Q: What does r²SCAN+rVV10 give for LaTe₂ (lanthanum ditelluride) (space group P4/nmm, no. 129)?
A: The shear modulus is 28 GPa and the Young's modulus is 72 GPa.

Task: estimate the r²SCAN+rVV10 result for KAu₁₁Ga₂₀ (space group P3̄m1, no. 164).
Answer: shear modulus 15 GPa and Young's modulus 42 GPa

Q: What does r²SCAN+rVV10 give for ordered Ba₀.₂₅Ca₀.₇₅Se (space group R3̄m, no. 166)?
A: The shear modulus is 32 GPa and the Young's modulus is 79 GPa.

Task: estimate the r2SCAN result for YBeSiN₃ (space group Cc, no. 9).
Answer: shear modulus 74 GPa and Young's modulus 191 GPa